First-principles data

Crystal & Symmetry & Method & Bulk elastic modulus [GPa] \\
\hline
MnIn4CuSe8 & #160 & PET-OMat-S (machine-learned potential) & 54 \\
SnPb3S4 & #221 & DFT-r2SCAN & 58 \\
Co2WHf3Ge3 & #38 & DFT-r2SCAN & 186 \\
CrTi4N5 & #166 & PET-OMat-S (machine-learned potential) & 256 \\